orthorhombic Y<sub>2</sub>Sc<sub>3</sub>Ge<sub>4</sub> (Pnma, No. 62) by DFT-r2SCAN → average Bader charge of Y 1.62 e, average Bader charge of Sc 1.49 e, average Bader charge of Ge -1.93 e
SrBiMn2O6 (I4mm) by r2SCAN+U → average Bader charge of Sr 1.64 e, average Bader charge of Bi 1.93 e, average Bader charge of Mn 1.91 e, average Bader charge of O -1.23 e
Ba2In2Sn5 (P4/mmm) by DFT-r2SCAN → average Bader charge of Ba 1.19 e, average Bader charge of In -0.25 e, average Bader charge of Sn -0.38 e
orthorhombic Sc<sub>3</sub>Zn<sub>8</sub> (Immm, No. 71) by DFT-r2SCAN → average Bader charge of Sc 1.51 e, average Bader charge of Zn -0.57 e
CoGe (P63/mmc) by DFT-r2SCAN → average Bader charge of Co -0.16 e, average Bader charge of Ge 0.16 e
rhombohedral KNaGa<sub>2</sub>Br<sub>8</sub> (R-3, No. 148) by r2SCAN+rVV10 → average Bader charge of K 0.90 e, average Bader charge of Na 0.88 e, average Bader charge of Ga 1.40 e, average Bader charge of Br -0.57 e
NaEuPd2Sn4 (Amm2) by DFT-r2SCAN → average Bader charge of Na 0.82 e, average Bader charge of Eu 1.29 e, average Bader charge of Pd -0.93 e, average Bader charge of Sn -0.06 e
orthorhombic HgCdPBr (Pmma, No. 51) by r2SCAN+rVV10 → average Bader charge of Hg 0.28 e, average Bader charge of Cd 0.79 e, average Bader charge of P -0.46 e, average Bader charge of Br -0.61 e
Ag5Sc2F12 (C2/m) by DFT-r2SCAN → average Bader charge of Ag 0.88 e, average Bader charge of Sc 2.26 e, average Bader charge of F -0.74 e
triclinic ordered AuIn<sub>0.8</sub>Al<sub>0.2</sub> (P1, No. 1) by DFT-r2SCAN → average Bader charge of Au -0.84 e, average Bader charge of In 0.59 e, average Bader charge of Al 1.84 e
tetragonal LaCuAuSn<sub>2</sub> (P4/nmm, No. 129) by DFT-r2SCAN → average Bader charge of La 1.55 e, average Bader charge of Cu -0.48 e, average Bader charge of Au -0.90 e, average Bader charge of Sn -0.09 e
rhombohedral K<sub>2</sub>InVI<sub>6</sub> (R3, No. 146) by r2SCAN+U+rVV10 → average Bader charge of K 0.85 e, average Bader charge of In 0.94 e, average Bader charge of V 1.22 e, average Bader charge of I -0.64 e
orthorhombic Ti<sub>3</sub>CrRh<sub>2</sub> (Cmmm, No. 65) by DFT-r2SCAN → average Bader charge of Ti 1.29 e, average Bader charge of Cr -0.66 e, average Bader charge of Rh -1.60 e
Cu2HgSiTe2S2 (C2) by DFT-r2SCAN → average Bader charge of Cu 0.40 e, average Bader charge of Hg 0.35 e, average Bader charge of Si 1.71 e, average Bader charge of Te -0.36 e, average Bader charge of S -1.08 e
tetragonal WPd<sub>6</sub>Cu (P4/mmm, No. 123) by DFT-r2SCAN → average Bader charge of W 1.19 e, average Bader charge of Pd -0.24 e, average Bader charge of Cu 0.25 e
PtSi (P4/nmm) by DFT-r2SCAN → average Bader charge of Pt -1.16 e, average Bader charge of Si 1.16 e